Simulation summary

PBEsol gives CaSn3Se3S (Pm-3m) (remark: doubtful: the cell and its end members may not have kept one structure) an energy of mixing from CaSn3Se4 and CaSn3S4 in the Pm-3m structure of 16.05 meV/atom.